Calculated properties

We ran r2SCAN+U on Ca2CdWO6 (P-31c) and found that its calculated direct gap Eg^dir is 3.22 eV.

When Th₂BaRaO₆ (Pmn2₁, No. 31) is calculated with hybrid DFT (HSE06), the calculated direct gap Eg^dir is 5.26 eV, the density is 8.31 g/cc and the formation energy ΔEcp relative to the most competing phases is 8 meV atom⁻¹.

When Co₂OCl₂ (P3̄m1, No. 164) is calculated with hybrid DFT (HSE06), the calculated direct gap Eg^dir is 3.86 eV.

When CoPS (Pmn2₁, No. 31) is calculated with hybrid DFT (HSE06), the calculated direct gap Eg^dir is 1.89 eV.

We ran hybrid DFT (HSE06) on Li3TeF (Pm-3m) and found that its calculated direct gap Eg^dir is 3.60 eV.

We ran hybrid DFT (HSE06) on IrBiS₃ (R3̄, No. 148) and found that its calculated direct gap Eg^dir is 1.05 eV.

When MnNaGe₂O₆ (C2/c, No. 15) is calculated with DFT (r2SCAN), the calculated direct gap Eg^dir is 0.85 eV.

When GaBeBS₄ (I222, No. 23) is calculated with HSEsol, the calculated direct gap Eg^dir is 3.21 eV, the density is 2.75 g/cc and the formation energy ΔEcp relative to the most competing phases is 186 meV atom⁻¹.